According to MGGAC, Hf2TiTe6 in C2/m, no. 12 has a near-Fermi-level density of states (DOS, window half-width ≈ 0.2 eV) of 0.249 states/eV per atom. At the PBEsol level, BaYLiTe3 in Cmcm shows an electron effective mass m* of 0.41 mₑ. According to HSE06, Sr2HfTiO6 in P4/mmm, no. 123 (at 10 GPa) has a strong optical absorption onset E_onset at 10 μm⁻¹ of 4.911 eV, a reflectance at 589 nm of 12.12 %, a refractive index at 589 nm of 2.068, an Im(ñ) at 589 nm of 0.000, a refractive index at 193 nm of 1.949 and an Im(ñ) at 193 nm of 0.836. According to PET-OMat-S (machine-learned potential), MnAg9Au2 in P4/mmm, no. 123 has a Voigt–Reuss–Hill shear modulus of 25.70 GPa, a modulus of elasticity (Hill average) of 70.62 GPa, an elastic stiffness c11 of 111.3 GPa, an elastic stiffness c12 of 83.62 GPa, an elastic stiffness c13 of 84.31 GPa and an elastic stiffness c33 of 112.2 GPa. According to PET-OMat-S (machine-learned potential), HfRu6Sn in P4/mmm, no. 123 has a minimum optical phonon frequency ω_min at the Γ point (imaginary modes negative) of 64.48 cm-1. At the r²SCAN+D3(BJ) level, Ga3AlTeSe3 in P3m1, no. 156 (at 4 GPa) shows an electron effective mass m* of 0.40 mₑ. At the GFN1-xTB (tight binding) level, 1T-PtS2 in P-3m1 (+3% biaxial strain in the (10-10) plane) shows a theoretical band gap of 0.0 eV. Experiment gives unstrained PtS2 (P-3m1) a band gap of 0.95 eV. According to DD-RSH-CAM, K2SCl4Br2 in I4/mmm, no. 139 has a theoretical band gap of 3.3 eV. At the r2SCAN level, LaLi2Au3 in P4/mmm (remark: doubtful: the cell isn't fully relaxed) shows a volume of 19 Å3/atom. At the MACE-MPA-0 (machine-learned potential) level, Ag2Zn2AlGaSe6 in P1 (-4.5% uniaxial strain along [010], other dimensions held) shows an E_strain of 13.97 meV/atom and a uniaxial stress (+ tensile, − compressive) of -4.071 GPa. At the PET-OMat-S (machine-learned potential) level, CrPt in P4/mmm, no. 123 (-2% uniaxial strain along [001]) shows an E_strain of 2.295 meV/atom and a uniaxial stress (+ tensile, − compressive) of -2.704 GPa. At the HSE06 level, monoclinic Ga2S3 in Cc, no. 9 (+3.6% biaxial strain in the (001) plane, other dimensions held) shows a mean distance to the closest neighbouring atom of 2.255 angstrom, a shortest Ga–X distance (X in the first shell) of 2.212 angstrom and a longest Ga–X distance (X = first-shell neighbor) of 2.366 angstrom. At the PBEsol level, Co3RuAl2 in Cm, no. 8 (on the lattice of Co3NiAl2) shows a total magnetic moment per atom of 0.1 μB per atom. At the SCAN level, KGaBr6 in P1, no. 1 (remark: doubtful) shows an electron effective mass m* of 2.11 mₑ. According to r2SCAN, CoPt2Al5 in I4/mmm has a ΔE_f of -0.6 eV/atom. According to PBEsol, Ta3Ru3GeSi2 in P-62m, no. 189 has a K_0 of 255 GPa.